Simulation summary

At the optB88-vdW//rev-vdW-DF2 level, the reaction cyclo[CCH(O)CH2CH2CCHCHCH]* → CCHCHCHCCH2CH2CHO* on Rh(111) (remark: the same calculation in rev-vdW-DF2 missed its lab check) shows an activation barrier relative to the adsorbed reactant of 0.78 eV.
According to harmonic transition-state theory on optB88-vdW//rev-vdW-DF2, the reaction Cu(hfac)(vtms)* → Cu(vtms)* + hfac* on Cu(111) (hfac: hexafluoroacetylacetonate, vtms: vinyltrimethylsilane, SiC5H12) (remark: the same calculation in rev-vdW-DF2 missed its lab check on barriers; a lower minimum than the products' lies just after the saddle) has a log10 of the backward rate constant in site⁻¹ s⁻¹ at 300 °C and unit coverages of 13.1.
At the B2GP-PLYP-D3(BJ)//ωB97X-D3(BJ) level, the gas-phase ion-pair dissociation e⁻ + TiF3(OH) → TiF2(OH)⁺ + F⁻ + e⁻ (remark: not checked against measurements) shows a thermochemical onset at 0 K of 10.95 eV.
At the r²SCAN+rVV10 level, polar orthorhombic HfO2 (space group 29) with cation-site Ca at 3.12% and compensating O vacancies on 1.56% of the O sublattice ((001) layer under equibiaxial strain of +3%, one Hf31CaO63 special quasi-random cell, domain-wall-free switching with interchange of spacer and polar sublayers) (remark: not checked against measurements; the path passes a structure below both polar states) shows an energy barrier for polarization reversal of 6.5 meV per formula unit.
At the PBE0-D3(BJ) on r²SCAN+rVV10 geometries level, one CO2 molecule in low-density amorphous form of SiO2 (bottleneck of one cell, d(center–nearest atom) = 3.01 Å in the unperturbed host, guest–host d_min = 3.00 Å for C···O) (remark: not checked against measurements; the glass is a bond-switching model; what the saddle joins is unconfirmed; a lower path may be missing; the top is approximate, as no saddle converged) shows an energy barrier for permeation from the gas phase to the highest saddle point on the most favourable path through the glass of -0.29 eV and a diffusion activation energy ED (maximum along the most favourable pathway through the glass, measured from the most stable site) of 0.16 eV.
At the ωB97M-V/SMD//B3LYP-D4 with no outer waters and a literature proton hydration energy level, the dissociation of [WO(O2)2(OH)(H2O)]⁻ into [WO(O2)2(OH)2]²⁻ and H⁺ in water (ligand, in any protonation state: peroxide) (remark: this method missed its lab check; the method's mean absolute error on like measurements is 4.1 log units) shows a pKa (25 °C) of 12.2 and a standard reaction free energy ΔG° at 25 °C of 69.8 kJ/mol.
At the DFT (PBEsol) level, titanium-deficient F-doped rutile TiO2 (4 O-site F and 1 Ti vacancy in 16 f.u.) (lowest-energy config. found, stress = 0, SG P1, ideal rutile axes, a ≤ b) (remark: not checked against measurements; undoped rutile TiO2 comes out much too soft; includes local shifts around the defects) shows an average polar displacement of Ti along a of 0.014 Å, a mean Ti polar displacement ⟨ub⟩ of 0.029 Å and a site-averaged Ti polar displacement δc of 0.028 Å.
According to ωB97M-V//ωB97X-D3(BJ), the gas-phase dissociation TiF4(PH3) → TiF3(PH3) + F (remark: not checked against measurements) has a ΔE_diss(0 K) of 5.33 eV.
According to r²SCAN ΔSCF on r²SCAN+rVV10 geometries, a C atom (in CO2; bonded to 2 O, and to O of the surface) of reacted CO2 (turned into CHO3 (with OH from the slab, on In and Zn)) on amorphous InGaZnO4 with a surface OH density of 6.9 nm⁻² (adsorbate coverage of 0.86 per nm²) (remark: its lab check passed, but had no case like this; one small patch, and a learned potential made the glass; the surface is metastable, as it has a lower form; other products may be lower; less sure, as electrons probably drifted into a level that the hole pulls down) has a C 1s BE (vs. E_vac of the adsorbate-free surface, one-point calibration to experiment) of 294.87 eV.
At the DFT (PBEsol) level, the band of the antisymmetric C-H stretch of CH3 bonded to Si (2 modes per cell) at the reacting site after the step N-H* + SiMe2(NMe2)2 → N-SiMe(NMe2)2* + CH4 on β-Si3N4(0001) with 6.0 NH2 and 6.0 NH per nm² (1.5 nm² cell) (remark: not checked against measurements; the product may have lower forms) shows a surface-normal component of the infrared intensity per cell of 4.1 km/mol.
According to HSE06 (partly with r²SCAN force constants) + T-matrix and Boltzmann transport, interstitial Li in β-Ga2O3 in C2/m (charge +1, no free-carrier scattering, 1e20 defects/cm³, axes b < c < a) (remark: the same calculation in r2SCAN missed its lab check on dopants that give free carriers; the defect's scattering is probably a little low) has a lattice thermal conductivity along the a axis at room temperature of 11.1 W m-1 K-1, a κph (∥ b, T = 300 K) of 17.5 W m-1 K-1 and a κ_lat normal to the ab plane at room temperature of 14.9 W m-1 K-1.
According to scalar-relativistic r²SCAN, an isolated neutral N–Tc atom pair (classical trajectories on the repulsive branch of the lowest potential curve found, at the stated c.m. energy) (remark: not checked against measurements) has a transport cross-section σtr at E = 100 eV of 2.38 Å², a transport cross-section σtr at E = 300 eV of 1.50 Å², a transport cross-section σtr at E = 1000 eV of 0.745 Å² and a transport cross-section σtr at E = 3000 eV of 0.332 Å².